Calculated properties

Crystal	Space group	Theory	Remark	Enthalpy of formation [eV per atom]
VNb2CN2	I4/mmm	PBEsol	-	-1.0
Hf-Ti-Ni compound HfTiNi6	P-6m2	PBEsol	-	-0.5
Ga3InP3As	R3m	HSE06	-	-0.4
CsRb5Au4I2 (cesium rubidium gold iodide)	C2	HSE06	-	-0.7
Mg-Zr-Rh compound MgZr2Rh	P4mm	WC	doubtful: it includes the strain energy of another functional's geometry	-0.4
MgLa2HfO6	R3	r2SCAN	doubtful	-3.6
PbSiTeO6	P312	PBEsol	-	-1.7
Sc2SbS	P-6m2	LDA	-	-1.5